r2SCAN with spin–orbit coupling run on stannite Ag2CdGeSe4, hole-type charge carriers (remark: The undoped crystal's own electrons and holes change the coefficient by 10 μV/K or more up to 10¹⁹ per cm³ at 600 K and up to 10²⁰ at 900 K, and the second set's often at heavier doping and lower temperature too. Those values, of which some even have their sign reversed, hang on the gap, and on giving electrons and holes the same relaxation time. r2SCAN usually makes a gap too narrow. HSE06 gives these bands a gap of 0.81 eV) finished: maximum power factor divided by relaxation time at 300 K with a Seebeck coefficient magnitude of at least 100 μV/K = 13 ×10¹⁰ W/(m K² s)
HSE06 with spin–orbit coupling run on strontium calcium arsenide (Sr2CaAs2) in Ibam, hole-type charge carriers finished: peak τ-scaled power factor σS²/τ at 300 K = 10 ×10¹⁰ W/(m K² s), peak τ-scaled power factor σS²/τ at 600 K = 26 ×10¹⁰ W/(m K² s), peak τ-scaled power factor σS²/τ at 900 K = 37 ×10¹⁰ W/(m K² s)